Calculated properties

Task: estimate the hybrid DFT (HSE06) result for Bi2 Mg2 O7 (space group C2/m).
Answer: formation energy -1.33 eV/atom

Q: What does hybrid DFT (HSE06) give for IrAlO4 (space group Cmmm) (remark: doubtful: it includes the strain energy of another functional's geometry)?
A: The formation energy is -1.59 eV/atom.

Q: What does SCAN+rVV10 give for Ca2 Cl5 Rb1 (space group Immm)?
A: The formation energy is -2.67 eV/atom.

Q: What does DFT-PBEsol give for RhPtCuAl (space group Pmmm)?
A: The formation energy is -0.61 eV/atom.

Q: What does TM give for Ta2Nb4Mo3W3 (space group Cm) (remark: doubtful: it includes the strain energy of another functional's geometry)?
A: The formation energy is -0.07 eV/atom.

Task: estimate the DFT (r2SCAN) result for MgIn2 (space group R32).
Answer: formation energy -0.05 eV/atom

Task: estimate the DFT (r2SCAN) result for ZrRuZn2 (space group P4/mmm).
Answer: formation energy -0.28 eV/atom

Q: What does DFT-PBEsol give for SrCdAg5 (space group I-4m2)?
A: The formation energy is -0.17 eV/atom.

Task: estimate the optB86b-vdW result for Al3 Ba1 Zn1 (space group I-4m2).
Answer: formation energy -0.28 eV/atom

Task: estimate the vdW-DF3-opt1 result for Mo1 P4 Ta2 Ti1 (space group P3m1).
Answer: formation energy -0.94 eV/atom

Task: estimate the hybrid DFT (HSE06) result for Ge2 In3 Rh1 Zr3 (space group P-62m) (remark: doubtful: it includes the strain energy of another functional's geometry).
Answer: formation energy -0.54 eV/atom

Task: estimate the DFT (r2SCAN) result for Pb2 Se1 Sn2 Te3 (space group Cm).
Answer: formation energy -0.42 eV/atom

Task: estimate the DFT (LDA) result for Hg2 Mg1 Pb1 S4 (space group I-4) (remark: doubtful: it includes the strain energy of another functional's geometry).
Answer: formation energy -0.55 eV/atom

Task: estimate the RPA@PBEsol result for iron diboride (space group Pmmn) (remark: doubtful: it includes the strain energy of another functional's geometry).
Answer: formation energy -0.18 eV/atom

Task: estimate the MS-PBEl result for Ag2SnSb (space group Fm-3m).
Answer: formation energy 0.10 eV/atom

Task: estimate the RPA@r²SCAN result for Bi1 In1 O2 (space group R-3m).
Answer: formation energy -1.37 eV/atom

Q: What does PET-OMat-S (machine-learned potential) give for Ge1 Hf1 Ti1 (space group P4/nmm)?
A: The formation energy is -0.40 eV/atom.

Q: What does revTPSS give for AuSnSb (space group F-43m)?
A: The formation energy is -0.05 eV/atom.

Q: What does hybrid DFT (HSE06) give for Al4 Ge3 P4 Si1 (space group Cm)?
A: The formation energy is -0.42 eV/atom.

Task: estimate the DFT-PBEsol result for As3 S1 Y4 (space group Cmmm).
Answer: formation energy -1.76 eV/atom

Task: estimate the optB88-vdW result for GaAl4As4Sb (space group Imm2) (remark: doubtful: it includes the strain energy of another functional's geometry).
Answer: formation energy -0.44 eV/atom

Task: estimate the hybrid DFT (HSE06) result for Ag1 Cu1 In2 Te4 (space group I-42m) (remark: doubtful: it includes the strain energy of another functional's geometry).
Answer: formation energy -0.42 eV/atom

Task: estimate the BEEF-vdW result for C4 Hf3 Ta1 (space group I4/mmm).
Answer: formation energy -0.94 eV/atom

Q: What does DFT (r2SCAN) give for Ba3 S4 Sn1 (space group Pmm2)?
A: The formation energy is -1.93 eV/atom.

Q: What does r²SCAN+D3(BJ) give for Ag3 Ga1 In2 Te6 (space group C2)?
A: The formation energy is -0.31 eV/atom.

Q: What does hybrid DFT (HSE06) give for C3 Ge8 Si5 (space group R3m) (remark: doubtful: it includes the strain energy of another functional's geometry)?
A: The formation energy is 0.47 eV/atom.

Task: estimate the DFT (LDA) result for Al2 Fe7 (space group P-3m1) (remark: doubtful: it includes the strain energy of another functional's geometry).
Answer: formation energy -0.20 eV/atom

Q: What does DFT-PBEsol give for Cu1 Ga1 V2 (space group Pmmm)?
A: The formation energy is -0.11 eV/atom.

Q: What does PET-OMat-S (machine-learned potential) give for Os1 V1 (space group Pm-3m)?
A: The formation energy is -0.24 eV/atom.

Task: estimate the hybrid DFT (HSE06) result for CaRhNiGa2 (space group I-4m2).
Answer: formation energy -0.64 eV/atom

Q: What does r²SCAN+SOC give for Al3 As4 B3 Sb2 (space group P3m1)?
A: The formation energy is 0.03 eV/atom.

Task: estimate the DFT (LDA) result for Ga4SnSb2S (space group I-42m).
Answer: formation energy -0.21 eV/atom